First-principles data

We ran B3LYP-D4/C-PCM with no outer waters on aqueous [Ru(C2H3O2)(OH)(H2O)4] (octahedral, singlet, ligand bound by 1 carboxyl O; ligand, in any protonation state: acetate) and found that its Ru-O(carboxy) bond length is 2.091 Å, its Ru–OH bond length is 2.078 Å, its shortest Ru–O(water) distance is 2.152 Å and its longest Ru–OH2 bond length is 2.207 Å.